Simulation summary

PBEsol on HSE06 geometries run on beta-silicon nitride, magnesium-titanium pair (MgSi–TiSi), charge -1, spin 1/2, about C1 symmetry, nucleus: N with 3 Si at 1.74 to 1.76 Å, 2.86 Å from the atom with the most spin finished: isotropic hyperfine parameter A_iso of ¹⁴N = 3.72 MHz, ¹⁴N anisotropic hyperfine constant b (A∥ = a + 2b) = 4.91 MHz, C_Q(¹⁴N) = -1.37 MHz, net spin within the atom's Voronoi cell = 0.093 electrons
DD-PBE0 on HSE06 geometries run on wurtzite aluminum nitride, sodium incorporated on the aluminum sublattice (NaAl), charge -1, spin 1/2, about Cs symmetry, nucleus: N with 3 Al at 1.80 to 1.82 Å and 1 Na at 2.17 Å, 3.61 Å from the atom with the most spin, mean of 2 alike finished: isotropic hyperfine parameter A_iso of ¹⁴N = 0.80 MHz, ¹⁴N anisotropic hyperfine constant b (A∥ = a + 2b) = 1.30 MHz, C_Q(¹⁴N) = -0.72 MHz, net spin within the atom's Voronoi cell = 0.023 electrons
PBEsol on HSE06 geometries run on hexagonal boron nitride, magnesium-oxygen pair (MgB–ON), at the measured lattice, charge -1, spin 1/2, about Cs symmetry, nucleus: N with 3 B at 1.45 to 1.50 Å, 4.05 Å from the atom with the most spin, mean of 2 alike finished: isotropic hyperfine parameter A_iso of ¹⁴N = 1.44 MHz, ¹⁴N anisotropic hyperfine constant b (A∥ = a + 2b) = 0.17 MHz, C_Q(¹⁴N) = 0.37 MHz, net spin within the atom's Voronoi cell = 0.003 electrons
DFT-HSE06 run on wurtzite GaN (P63mc), Li on Ga's site next to Si on Ga's site, charge 0, spin 1/2, about Cs symmetry, nucleus: N with 3 Ga at 1.94 Å, with the most spin finished: isotropic hyperfine parameter A_iso of ¹⁴N = 29.4 MHz, ¹⁴N anisotropic hyperfine constant b (A∥ = a + 2b) = 36.6 MHz, C_Q(¹⁴N) = 4.39 MHz, EFG asymmetry parameter η = 0.01, net spin within the atom's Voronoi cell = 0.794 electrons, net s-electron spin within the atom's projector augmented-wave sphere = 0.021 electrons